First-principles data

r²SCAN gives the (010) surface plane of Ru2BaGe2 (Fddd) (outermost layer Ge, subsurface BaRu2) a surface formation energy of 1.57 J m⁻².
r2SCAN+rVV10 gives the (001) surface plane of Sc5AsTe5 (C2/m) (outermost layer a half-occupied layer of Te, subsurface Te and Sc) a surface formation energy of 0.69 J m⁻².
HSE06 gives substitutional Mg on the Cu site in wurtz-kesterite ZnCu2SiS4 (site at 0 0.15 0, multiplicity 2, Wyckoff letter a) a (1+/1-) thermodynamic transition level above the valence band edge of 2.62 eV and a (1+/1-) thermodynamic transition level below the conduction band edge of 0.44 eV.
HSE06 gives a random solid solution of In0.5Sc0.5TaO4 (P2/c) a conduction band edge near k = (0.12, 0, −0.36) relative to the VBM of 5.69 eV, a conduction band edge near k = (0.27, 0.5, −0.36) relative to the VBM of 5.83 eV, a conduction band edge near k = (0.05, 0.5, −0.34) relative to the VBM of 5.87 eV and a conduction band edge near k = (0.36, 0, 0.39) relative to the VBM of 6.04 eV.
r2SCAN+rVV10 gives C7H6CuN4 (Cmcm) an area-normalized exfoliation energy of 13.8 meV/Å^2, an E_exf per atom of 25 meV per atom, a monolayer ionization energy of 5.00 eV and a monolayer EA of 3.24 eV.
r2SCAN with HSE06 band edges predicts that Co on Hg's site in HgBeSe2 (I-42d) has a (0/1-) thermodynamic transition level above the valence band edge of 1.85 eV and a (0/1-) thermodynamic transition level below the conduction band edge of 0.01 eV.
r2SCAN with HSE06 band edges gives substitutional Zr on the La site in AlLa3O6 (Cmc2_1) (8b position, fractional coordinates 0.19, 0.39, 0.04, optimal growth conditions for forming the defect) a midgap formation energy of -0.05 eV.
r²SCAN gives the (001) surface of Pd2In (Pnma) (ending in Pd over In) a mean tensile surface stress (τ11 + τ22)/2 of 2.5 N/m.
HSE06 gives substitutional Mg on the Hf site adjacent to substitutional W on the Hf site in ordered Hf0.5Zr0.5O2 (Pc) (ordered alloy) a binding energy of the complex for (Mg_Hf–W_Hf)[1+] formed from Mg_Hf[1-] + W_Hf[2+] (isolated defects minus complex) of 0.63 eV, a binding energy of the complex for (Mg_Hf–W_Hf)[0] formed from Mg_Hf[2-] + W_Hf[2+] (isolated defects minus complex) of 0.87 eV, a binding energy of the complex for (Mg_Hf–W_Hf)[1-] formed from Mg_Hf[2-] + W_Hf[1+] (isolated defects minus complex) of 0.49 eV, a binding energy of the complex for (Mg_Hf–W_Hf)[2-] formed from Mg_Hf[2-] + W_Hf[0] (isolated defects minus complex) of 0.06 eV and a binding energy of the complex for (Mg_Hf–W_Hf)[3-] formed from Mg_Hf[2-] + W_Hf[1-] (isolated defects minus complex) of -0.14 eV.
r²SCAN gives a random solid solution of V3SeTe3 (C2/m) a mean absolute spin magnetic moment within V atomic spheres of 2.06 μB.
r2SCAN+rVV10 predicts that 1T-VSe2 (P-3m1) has a dNN(V–Se) of 2.49 Å.
r²SCAN predicts that a neutral S vacancy defect in ScMn3Mg2S8 (C2/m) (4i site at (0.24, 0, 0.22), S-rich conditions) has an E_form of 0.87 eV.